Simulation summary

| formula | symmetry | theory | remark | formation energy [eV per atom] |
|---|---|---|---|---|
| Bi₄PO₄Br | C2/m, #12 | r²SCAN | doubtful: it includes the strain energy of another functional's geometry | -1.0 |
| Li₂TaNbO₆ | R3, #146 | MACE-MPA-0 (machine-learned potential) | - | -2.8 |